Calculated properties

Formula & Symmetry & Theory & DOS at E$_F$ [per eV per atom] \\
\hline
ordered SnSe$_{0.75}$S$_{0.25}$ & P2/c, monoclinic & r2SCAN+rVV10 & 0.002 \\